compound, space group, system, method, remark, result, measured
NiNbO4, P2/c, -, r2SCAN+rVV10, doubtful: the gap is so narrow that the bands may be crossed or inverted, calculated energy band gap 0.1 eV, -
VAlO3, R-3, "(0001) surface, 9.1 Å film", DFT-PBEsol, -, average nearest-neighbor distance 1.866 Å; slab thickness between the outermost nuclei 7.709 Å; minimum distance between any two atoms 1.803 Å, -
brucite (MgH2O2), -, "free-standing 2D crystal, 1-layer slab", PBE0@PBE, -, calculated min. direct gap 5.638 eV, -
lonsdaleite (C), -, "(10-11) surface, 8.7-Å-thick slab passivated with hydrogen", PBEsol+D3, doubtful: it includes the strain energy of another functional's geometry, surface energy referenced to the bulk and molecular H2 -0.876 J/m², -
zinc-blende GaSb, F-43m, "(110) surface, 4.3 Å film", DFT-PBEsol, -, average nearest-neighbor distance 2.607 Å; slab thickness between the outermost nuclei 2.754 Å; minimum distance between any two atoms 2.607 Å, -
Mg3F2Br4, I4/mmm, -, DFT-PBE, -, mean atomic volume 26 Å³ per atom, -
GaAlAsSb, P3m1, "(11-20) surface, 8.4 Å film", WC, doubtful: it includes the strain energy of another functional's geometry, E_surf 0.5 J/m², -
SrPd3O4, Pm-3n, "N on the O site, site fraction 1/16", DFT-r2SCAN, -, length of lattice vector a 5.852 Å; average distance from the dopant site to its 3 nearest neighbors 1.988 Å; change in average atomic volume -0.011 %, -
ordered HfGe0.5Si0.5O4, I-4m2, "neutral Hf vacancy defect (site 1 of 2), 36-atom supercell, referenced to the pure elements", DFT-PBE, doubtful: it includes the strain energy of another functional's geometry, defect formation enthalpy ΔH_f 18.6 eV, -
tetragonal SrSi2 (100) surface, -, t_film = 8.8 Å, rev-vdW-DF2, doubtful: it includes the strain energy of another functional's geometry, E_surf 1.0 J/m², -
Tl2As2TiS6 (10-10) surface, P-3, t_film = 11.4 Å, PW91, doubtful: it includes the strain energy of another functional's geometry, E_surf 0.3 J/m², -
HfZrNbN3 (100) surface, P21/m, t_film = 16.7 Å, DFT-PBE, -, E_surf 2.4 J/m², -
In3Ga3Se2Te4, Cm, "Sb on the Te site (site 2 of 4), site fraction 1/12", PBE+D3(BJ), -, ΔE_sub 1.2 eV, -
IrPt (10-10) surface, R-3m, t_film = 6.3 Å, DFT (LDA), -, average nearest-neighbor distance 2.611 Å; slab thickness between the outermost nuclei 5.093 Å; minimum distance between any two atoms 2.567 Å, -
InAlO3 (11-20) surface, R3c, t_film = 10.3 Å, DFT-PBEsol, -, conduction band minimum below the vacuum level 4.8 eV, -
Sn4GeS5Se5, P3m1, "Cl substituting for S (site 5 of 5), 20% Cl", DFT-r2SCAN, -, calculated electronic gap between occupied and empty levels 0.000 eV, -
hexagonal RhB (10-10) surface, -, t_film = 11.6 Å, DFT-PBE, -, electronic DOS in a window of about ±0.2 eV centered on the Fermi energy 0.203 states/eV per atom, -
Al2In4Te3Se3, -, free-standing 2D crystal, DFT-PBEsol, -, heat of formation -0.4 eV atom⁻¹, -
ordered Al0.25In0.75P0.5As0.25Sb0.25, Pmm2, -, DFT-PBE, -, heat of formation -0.2 eV atom⁻¹, -
ordered Ga0.75Al0.25N, P3m1, "Si on the N site (site 1 of 4), site fraction 1/16", DFT (LDA), -, length of lattice vector a 3.183 Å; cell length c 10.46 Å; average distance from the dopant site to its 4 nearest neighbors 2.221 Å; change in average atomic volume 5.322 %, -
CsCl-type CsAu, Pm-3m, -, DFT-PBEsol, -, calculated energy band gap 1.0 eV, "optical gap = 2.5 eV (strong excitonic absorption threshold, weaker absorption at lower energies, optical absorption)"
MnFe2Ni3, P2/m, -, DFT-PBEsol, -, electronic DOS in a window of about ±0.2 eV centered on the Fermi energy 1.013 states/eV per atom; spin polarisation near the Fermi level 20.79 %; maximum spin magnetic moment on a single atom 2.451 μ_B, -
GeNiSi (110) surface, F-43m, t_film = 5.9 Å, DFT-PBE, -, electronic DOS in a window of about ±0.2 eV centered on the Fermi energy 0.565 states/eV per atom, -
ordered NbAs0.5P0.5 (010) surface, Imm2, t_film = 5.1 Å, r2SCAN+D3(BJ)-ATM, -, E_surf 2.9 J/m², -